Calculated properties

| compound | case | method | remark | mean out-of-plane polar cation-anion offset in the bulk [Å] |
|---|---|---|---|---|
| a shorted capacitor of wurtzite AlN (0001) between V(111) electrodes | 8 cation planes thick, bcc V strained to fit the film, abrupt single-domain model | r2SCAN+rVV10 | not checked against measurements | 0.59 |
| a shorted capacitor of wurtzite Al0.67Sc0.33N (0001) between Ti-ended TiN(111) electrodes | 8 cation planes thick, ordered alloy with zigzag chains of the rarer cation, rock-salt TiN strained to fit the film, abrupt single-domain model, with Pt in place of the metal of the electrode's first plane at its top interface, polarized away from the top interface | r2SCAN+rVV10 | not checked against measurements | 0.50 |
| Al(111)/wz-AlN(0001)/Al(111) heterostructure under short-circuit conditions | t_FE = 12 cation layers, Al (FCC) strained to match the FE, single domain, abrupt metal/FE interfaces | r2SCAN+rVV10 | not checked against measurements | 0.59 |
| a shorted capacitor of tetragonal (P4mm) KNbO3 (001) between Rh-ended RhAl(001) electrodes | 16 cation planes thick, ending in NbO2 below and KO above, CsCl-type RhAl strained to fit the film, abrupt single-domain model, polarized toward the top interface, reached by spontaneous reversal from the opposite polarity | r2SCAN+rVV10 | not checked against measurements | 0.14 |
| shorted TiC/PbZr₀.₅Ti₀.₅O₃/TiC ferroelectric capacitor (tetragonal P4mm film, all layers (001)-oriented) | 17 cation planes thick, ending in PbO, ordered alloy, rock-salt TiC strained to fit the film, abrupt single-domain model | r2SCAN+rVV10 | not checked against measurements | 0.42 |
| shorted capacitor with a tetragonal PbTiO₃ (001) ferroelectric layer (P4mm) on SrRuO₃(001) with SrO termination and under Al(001) | thickness 17 cation planes, TiO₂ ending, SrRuO₃ (cubic perovskite) and Al (fcc) strained to fit the film, abrupt monodomain, downward polarization | r2SCAN+rVV10 | not checked against measurements | 0.41 |
| a shorted capacitor of polar (Pca21) Hf0.5Zr0.5O2 (111) between Pt(111) electrodes | 6 cation planes thick, ordered alloy, fcc Pt strained to fit the film, abrupt single-domain model, polarization counted from cubic fluorite, with Ta in place of all the outermost cations and 1/2 O added for each outermost cation at its top interface, polarized away from the top interface | r2SCAN+rVV10 | not checked against measurements | 0.17 |